Q: What does LAK on r2SCAN geometries give for an O atom (bonded to 2 In and 2 Zn at 2.05 to 2.14 Å) in a-InGaZnO₄ (low density, 5.53 g/cc) (defect-free, quenched sample 6) (remark: such values missed their lab check; a learned potential made the glass)?
A: The ¹⁷O NMR quadrupolar coupling parameter C_Q is -2.85 MHz.

Task: estimate the DFT (r2SCAN) result for an O atom (bonded to 2 In and 2 Zn; 3.94 Å from the defect) at interstitial H (charge +1; as a hydroxyl; nearest metals Zn at 2.4 Å, Zn at 2.5 Å, In at 2.6 Å, In at 2.7 Å and In at 2.9 Å) in amorphous In-Zn oxide (In:Zn = 2:1) (remark: such values missed their lab check; a learned potential made the glass).
Answer: ¹⁷O NMR quadrupolar coupling parameter C_Q -0.67 MHz and asymmetry ηQ of the quadrupole coupling tensor 0.72

Q: What does LAK on r2SCAN geometries give for an O atom (bonded to 1 In and 3 Zn at 1.94 to 2.22 Å) in amorphous InGaZnO_x (In/Ga/Zn molar ratio 1/1/2) (defect-free, quenched sample 2) (remark: such values missed their lab check; a learned potential made the glass)?
A: The ¹⁷O NMR quadrupolar coupling parameter C_Q is 2.02 MHz.

Q: What does LAK on r2SCAN geometries give for an O atom (bonded to 2 Ga and 1 Zn; 3.09 Å from the defect) at an O vacancy holding one H (charge +1; as H on metal; the missing O was bonded to 3 Ga; nearest metals Ga at 1.8 Å, Ga at 2.0 Å, Ga at 2.0 Å, Zn at 3.2 Å and Ga at 3.4 Å) in a-Ga-Zn-O (cation ratio Ga:Zn = 5:1) (remark: such values missed their lab check; a learned potential made the glass; includes a lasting rearrangement of the glass)?
A: The ¹⁷O NMR quadrupolar coupling parameter C_Q is 4.84 MHz.

Q: What does LAK on r2SCAN geometries give for an O atom (bonded to 1 Ga and 3 Zn; 3.77 Å from the defect) at an O vacancy holding two H (charge +2; as one H on metal and a hydroxyl; the missing O was bonded to 1 Ga and 3 Zn; nearest metals Ga at 1.7 Å, Zn at 2.0 Å, Zn at 2.1 Å, Zn at 2.4 Å and Ga at 3.3 Å) in amorphous InGaZnO_x (In/Ga/Zn molar ratio 1/3/6) (remark: such values missed their lab check; a learned potential made the glass; includes a lasting rearrangement of the glass)?
A: The ¹⁷O NMR quadrupolar coupling parameter C_Q is 4.02 MHz.

Q: What does r2SCAN with semicore states give for an O atom (bonded to 2 In, 1 Ga and 1 Zn at 1.90 to 2.20 Å) in amorphous In-Ga-Zn oxide (In:Ga:Zn = 3:2:1) (defect-free, quenched sample 2) (remark: such values missed their lab check; a learned potential made the glass)?
A: The ¹⁷O NMR quadrupolar coupling parameter C_Q is 1.51 MHz.

Task: estimate the LAK on r2SCAN geometries result for an O atom (bonded to 1 In, 1 Ga and 1 Zn at 1.90 to 2.08 Å) in amorphous InGaZnO_x (In/Ga/Zn molar ratio 2/1/2) (defect-free, quenched sample 1) (remark: such values missed their lab check; a learned potential made the glass).
Answer: ¹⁷O NMR quadrupolar coupling parameter C_Q 2.95 MHz

Q: What does LAK on r2SCAN geometries give for an O atom (bonded to 2 In and 1 Zn; 3.15 Å from the defect) at an O vacancy (charge +2; the missing O was bonded to 3 Ga; nearest metals Ga at 2.5 Å, Ga at 2.6 Å, Ga at 2.8 Å, Zn at 3.5 Å and Ga at 3.6 Å) in amorphous InGaZnO_x (In/Ga/Zn molar ratio 1/2/1) (remark: such values missed their lab check; a learned potential made the glass; includes a lasting rearrangement of the glass)?
A: The ¹⁷O NMR quadrupolar coupling parameter C_Q is 4.80 MHz.

Q: What does HSE06 on r2SCAN geometries give for an O atom (bonded to 2 In and 1 Ga; 3.42 Å from the defect) (the higher in coupling of 2 such) at interstitial H (charge +1; as a hydroxyl; nearest metals In at 2.5 Å, In at 2.7 Å, In at 2.7 Å, Ga at 2.8 Å and Ga at 2.9 Å) in a-In-Ga-O (cation ratio In:Ga = 3:1) (remark: such values missed their lab check; a learned potential made the glass; includes a lasting rearrangement of the glass)?
A: The ¹⁷O NMR quadrupolar coupling parameter C_Q is 6.46 MHz.

Q: What does DFT (r2SCAN) give for an O atom (bonded to 4 In; 2.87 Å from the defect) at interstitial H (charge -1; as H on metal; nearest metals In at 1.8 Å, In at 2.1 Å, Ga at 2.9 Å, In at 3.6 Å and In at 3.7 Å) in amorphous In-Ga-Zn oxide (In:Ga:Zn = 10:1:1) (remark: such values missed their lab check; a learned potential made the glass; usually not the lowest form at this charge; the sign means little, as η is near 1)?
A: The ¹⁷O NMR quadrupolar coupling parameter C_Q is 2.15 MHz and the asymmetry ηQ of the quadrupole coupling tensor is 0.99.

Task: estimate the HSE06 on r2SCAN geometries result for an O atom (bonded to 1 In and 2 Ga at 1.83 to 2.29 Å) in amorphous In-Ga-Zn oxide (In:Ga:Zn = 2:2:1) (defect-free, quenched sample 8) (remark: such values missed their lab check; a learned potential made the glass).
Answer: ¹⁷O NMR quadrupolar coupling parameter C_Q 5.50 MHz

Q: What does DFT (r2SCAN) give for an O atom (bonded to 4 Zn; 3.06 Å from the defect) at interstitial H (charge -1; as a hydroxyl; nearest metals Zn at 2.2 Å, Ga at 2.3 Å, Zn at 2.5 Å, Zn at 2.6 Å and Zn at 2.7 Å) in a-Ga-Zn-O (cation ratio Ga:Zn = 1:5) (remark: such values missed their lab check; a learned potential made the glass; metals trap two of the electrons, and in HSE06 such forms are almost never as stable as charge +1; includes a lasting rearrangement of the glass; the sign means little, as η is near 1)?
A: The ¹⁷O NMR quadrupolar coupling parameter C_Q is 1.64 MHz and the asymmetry ηQ of the quadrupole coupling tensor is 0.96.

Q: What does LAK on r2SCAN geometries give for an O atom (bonded to 2 Ga and 1 Zn; 3.01 Å from the defect) at an O vacancy (charge +2; the missing O was bonded to 1 Ga and 2 Zn; nearest metals Zn at 2.4 Å, Zn at 2.6 Å, Ga at 2.8 Å, Ga at 3.4 Å and Ga at 3.4 Å) in amorphous In-Ga-Zn oxide (In:Ga:Zn = 1:3:2) (remark: such values missed their lab check; a learned potential made the glass)?
A: The ¹⁷O NMR quadrupolar coupling parameter C_Q is 4.86 MHz.

Task: estimate the HSE06 on r2SCAN geometries result for an O atom (neighbours Ga at 1.83 Å (which has 3 O), Zn at 1.99 Å (5 O), Zn at 2.07 Å (4 O), Zn at 2.14 Å (5 O); 2.78 Å from the defect) at interstitial H (charge -1; as H on metal; nearest metals Ga at 1.6 Å, Zn at 2.6 Å, Zn at 2.9 Å, Zn at 3.0 Å and Zn at 3.0 Å) in amorphous In-Ga-Zn oxide (In:Ga:Zn = 1:1:4) (remark: such values missed their lab check; a learned potential made the glass; usually not the lowest form at this charge).
Answer: ¹⁷O NMR quadrupolar coupling parameter C_Q -3.89 MHz and asymmetry ηQ of the quadrupole coupling tensor 0.62

Task: estimate the DFT (r2SCAN) result for an O atom (of a hydroxyl; neighbours Ga at 1.89 Å (which has 4 O), In at 2.28 Å (6 O); H at 0.971 Å; 0.97 Å from the defect) at an O vacancy holding two H (charge +2; as one H on metal and a hydroxyl; the missing O was bonded to 1 In and 2 Ga; nearest metals Ga at 1.8 Å, Ga at 1.9 Å, In at 2.4 Å, Ga at 3.4 Å and In at 3.8 Å) in amorphous In-Ga oxide (In:Ga = 1:1) (remark: such values missed their lab check; a learned potential made the glass).
Answer: ¹⁷O NMR quadrupolar coupling parameter C_Q -7.35 MHz and asymmetry ηQ of the quadrupole coupling tensor 0.74

Q: What does HSE06 on r2SCAN geometries give for an O atom (neighbours Ga at 1.81 Å (which has 4 O), Ga at 1.90 Å (3 O), Ga at 2.04 Å (5 O); 2.89 Å from the defect) at an O vacancy (charge 0; the missing O was bonded to 1 In and 2 Ga; nearest metals Ga at 1.3 Å, Ga at 1.6 Å, In at 2.2 Å, In at 3.4 Å and Ga at 3.4 Å) in amorphous InGaZnO_x (In/Ga/Zn molar ratio 1/4/1) (remark: such values missed their lab check; a learned potential made the glass)?
A: The ¹⁷O NMR quadrupolar coupling parameter C_Q is 5.68 MHz and the asymmetry ηQ of the quadrupole coupling tensor is 0.36.

Task: estimate the DFT (r2SCAN) result for an O atom (bonded to 3 In; 3.66 Å from the defect) at interstitial H (charge -1; as H on metal; nearest metals In at 1.8 Å, In at 2.2 Å, Ga at 2.6 Å, In at 2.8 Å and In at 3.4 Å) in amorphous InGaZnO_x (In/Ga/Zn molar ratio 3/1/1) (remark: such values missed their lab check; a learned potential made the glass; usually not the lowest form at this charge; includes a lasting rearrangement of the glass).
Answer: ¹⁷O NMR quadrupolar coupling parameter C_Q 4.47 MHz and asymmetry ηQ of the quadrupole coupling tensor 0.41

Q: What does LAK on r2SCAN geometries give for an O atom (bonded to 1 In, 1 Ga and 2 Zn; 3.72 Å from the defect) at interstitial H (charge -1; as a hydroxyl; nearest metals Ga at 2.5 Å, In at 2.8 Å, Zn at 2.8 Å, Zn at 3.2 Å and Ga at 3.3 Å) in amorphous InGaZnO_x (In/Ga/Zn molar ratio 3/1/2) (remark: such values missed their lab check; a learned potential made the glass; it may ionize in a larger cell; metals trap two of the electrons, and in HSE06 such forms are almost never as stable as charge +1; the sign means little, as η is near 1)?
A: The ¹⁷O NMR quadrupolar coupling parameter C_Q is 1.69 MHz.

Task: estimate the DFT (r2SCAN) result for an O atom (bonded to 2 Ga at 1.79 Å) in amorphous Ga₂O₃ (defect-free, quenched sample 2) (remark: such values missed their lab check; a learned potential made the glass; the sign means little, as η is near 1).
Answer: ¹⁷O NMR quadrupolar coupling parameter C_Q 4.61 MHz and asymmetry ηQ of the quadrupole coupling tensor 1

Task: estimate the LAK on r2SCAN geometries result for an O atom (bonded to 1 In and 2 Ga; 3.30 Å from the defect) at an O vacancy holding one H (charge -1; as H on metal; the missing O was bonded to 1 In and 2 Ga; nearest metals Ga at 1.6 Å, Ga at 2.2 Å, In at 2.5 Å, Ga at 2.7 Å and Ga at 3.5 Å) in amorphous InGaZnO_x (In/Ga/Zn molar ratio 2/3/1) (remark: such values missed their lab check; a learned potential made the glass; it may ionize in a larger cell; metals trap two of the electrons, and in HSE06 such forms are almost never as stable as charge +1).
Answer: ¹⁷O NMR quadrupolar coupling parameter C_Q -3.44 MHz

Task: estimate the LAK on r2SCAN geometries result for an O atom (bonded to 2 In and 1 Ga at 1.81 to 2.12 Å) in amorphous In-Ga-Zn oxide (In:Ga:Zn = 4:2:3) (defect-free, quenched sample 5) (remark: such values missed their lab check; a learned potential made the glass).
Answer: ¹⁷O NMR quadrupolar coupling parameter C_Q 4.35 MHz

Task: estimate the DFT (r2SCAN) result for an O atom (bonded to 1 In and 3 Zn; 2.87 Å from the defect) at an O vacancy holding one H (charge -1; as H on metal; the missing O was bonded to 3 In and 1 Zn; nearest metals In at 1.7 Å, Zn at 2.0 Å, Zn at 2.2 Å, Zn at 2.7 Å and Zn at 3.0 Å) in a-In-Zn-O (cation ratio In:Zn = 1:3) (remark: such values missed their lab check; a learned potential made the glass; it may ionize in a larger cell; metals trap two of the electrons, and in HSE06 such forms are almost never as stable as charge +1).
Answer: ¹⁷O NMR quadrupolar coupling parameter C_Q 0.81 MHz and asymmetry ηQ of the quadrupole coupling tensor 0.52

Q: What does HSE06 on r2SCAN geometries give for an O atom (bonded to 4 In; 2.63 Å from the defect) at interstitial H (charge +1; as a hydroxyl; nearest metals In at 2.4 Å, In at 2.8 Å, In at 2.8 Å, In at 2.9 Å and Ga at 3.0 Å) in amorphous InGaZnO_x (In/Ga/Zn molar ratio 4/1/1) (remark: such values missed their lab check; a learned potential made the glass)?
A: The ¹⁷O NMR quadrupolar coupling parameter C_Q is -1.79 MHz.

Task: estimate the HSE06 on r2SCAN geometries result for an O atom (bonded to 1 In and 2 Ga; 2.74 Å from the defect) at an O vacancy (charge +2; the missing O was bonded to 1 In and 3 Ga; nearest metals In at 2.0 Å, Ga at 2.2 Å, Ga at 2.4 Å, Ga at 2.8 Å and Ga at 3.3 Å) in a-In-Ga-O (cation ratio In:Ga = 1:5) (remark: such values missed their lab check; a learned potential made the glass; includes a lasting rearrangement of the glass).
Answer: ¹⁷O NMR quadrupolar coupling parameter C_Q 5.58 MHz

Q: What does HSE06 on r2SCAN geometries give for an O atom (bonded to 2 Ga and 1 Zn; 3.71 Å from the defect) at interstitial H (charge -1; as a hydroxyl; nearest metals Ga at 2.4 Å, Zn at 2.6 Å, Ga at 2.6 Å, Ga at 2.6 Å and In at 2.9 Å) in amorphous InGaZnO_x (In/Ga/Zn molar ratio 2/1/1) (remark: such values missed their lab check; a learned potential made the glass; the structure isn't a minimum in HSE06; metals trap two of the electrons, and in HSE06 such forms are almost never as stable as charge +1; includes a lasting rearrangement of the glass; the sign means little, as η is near 1)?
A: The ¹⁷O NMR quadrupolar coupling parameter C_Q is -3.74 MHz.

Q: What does r2SCAN with semicore states give for an O atom (bonded to 2 In and 2 Zn at 1.99 to 2.27 Å) in amorphous In-Zn oxide (In:Zn = 1:5) (defect-free, quenched sample 2) (remark: such values missed their lab check; a learned potential made the glass)?
A: The ¹⁷O NMR quadrupolar coupling parameter C_Q is 2.28 MHz.

Q: What does LAK on r2SCAN geometries give for an O atom (bonded to 2 In and 1 Zn; to 2 In and 2 Zn without the defect; 2.40 Å from the defect) at an O vacancy (charge +2; the missing O was bonded to 3 In and 1 Zn; nearest metals In at 2.3 Å, In at 2.3 Å, Zn at 2.6 Å, In at 2.6 Å and In at 3.7 Å) in amorphous InGaZnO_x (In/Ga/Zn molar ratio 5/1/3) (remark: such values missed their lab check; a learned potential made the glass)?
A: The ¹⁷O NMR quadrupolar coupling parameter C_Q is 3.92 MHz.